InGaNAs in P3m1 was studied in DFT (PBEsol), where its average volume per atom equals 18.6 A^3/atom.

Within PBE+D3(BJ), ScB3N4 in Pmm2 is found to have a mass per unit volume of 2.796 g/cm3, a mean nearest-neighbour distance of 1.498 angstrom, a lattice constant a of 2.633 angstrom, a cell parameter along the b axis of 5.445 angstrom, a lattice constant c of 5.527 angstrom and a mean bond length between the Sc site and its 3 nearest neighbours of 1.948 angstrom.